Calculated properties

formula & space group & theory & electric field gradient asymmetry η at the tantalum nucleus & size of the Ta NMR quadrupolar coupling C$_Q$ [MHz] & max. NQR freq. (Ta) [MHz] \\
\hline
Ba4SrTa3O12 & Im-3m & r²SCAN & 0.00 & 5459 & 1170 \\